DFT results

| crystal | space group | case | functional | remark | shear stress [GPa] |
|---|---|---|---|---|---|
| magnetite (Fe3O4) | - | [110]–[001] shear strain: +1.5% | r2SCAN | doubtful: the cells may differ in a second way, such as a distortion that only some of them made, so their differences needn't come from the stated change | -0.234 |
| monoclinic LiNb13O33 | C2/m | [100]–[010] shear strain: +2.25% | PBEsol | - | 0.337 |
| Ru7Al | Fm-3m | +6.75% shear strain between [110] and [001] | N12 | - | 12.01 |